| Crystal | Space group | System | Method | Remark | Surface energy [J/m²] |
|---|---|---|---|---|---|
| La4Ti3O12 | R-3 | (11-23) surface | r2SCAN | - | 1.19 |
| Zr₉VO₂₀ | P1, no. 1 | (201) facet | r2SCAN+U | - | 1.18 |
| Mn₃(PO₄)₂ | P2₁/c, no. 14 | (010) facet | r2SCAN+rVV10 | - | 0.75 |
| ordered Sc₀.₅In₀.₅N | Pna2₁, no. 33 | (120) facet | r2SCAN | - | 1.55 |
| Sc₂SbS | R3̄m, no. 166 | (101̄4) facet | r2SCAN+rVV10 | - | 0.67 |
| Cs₁₂Hg₁₁ZnSb₁₂Se₃₆ | Cm, no. 8 | (111̄) facet | r2SCAN | - | 0.14 |
| ordered CaZr₀.₇₅Ti₀.₂₅O₃ | I4mm, no. 107 | (101) facet | r2SCAN+rVV10 | - | 1.37 |
| Co₄OsAl | C2/m, no. 12 | (001) facet | r2SCAN | - | 2.50 |
| Y₈C₃O₂ | C2/m, no. 12 | (100) facet | r2SCAN | - | 1.07 |
| ordered BiSI₀.₅Cl₀.₅ | Pmm2, no. 25 | (013) facet | r2SCAN+D4 | - | 0.19 |
| Fe7Co4Ga | C2/m | (40-1) surface | r2SCAN | - | 2.48 |
| AgZnGaSe₃ | Cc, no. 9 | (010) facet | r2SCAN | - | 0.36 |
| Mg₂ZnS₃ | Cc, no. 9 | (101) facet | r2SCAN | - | 0.63 |
| Ca3MgTi8F40 | Cm | (100) surface | r2SCAN | - | 0.19 |
| Ni₃InN | Pm3̄m, no. 221 | (310) facet, no spin | r2SCAN | - | 1.39 |
| Mg₂₄CdZn₄Ni₃O₃₂ | I4/mmm, no. 139 | (001) facet | r2SCAN+U | - | 1.02 |
| Ba4ZnO | Cmcm | (310) surface | r2SCAN | - | 0.30 |
| Ti₃RuO₈ | Immm, no. 71 | (010) facet | r2SCAN | - | 0.80 |
| Ba₂CuScO₄ | P4/mmm, no. 123 | (110) facet | r2SCAN+rVV10 | - | 1.07 |
| Ta₄ZnB | P4/nbm, no. 125 | (102) facet | r2SCAN | - | 3.01 |
| Ge3Si13 | P1 | (1-22) surface | r2SCAN | may be polar | 1.58 |
| Zr₃Cu₄Ge₂ | P6̄2m, no. 189 | (213̄1) facet | r2SCAN | - | 1.93 |
| AgBiS | Pnma, no. 62 | (100) facet | r2SCAN | - | 0.30 |
| Sc₂PdAl₈ | P4/mmm, no. 123 | (112) facet | LDA | - | 1.53 |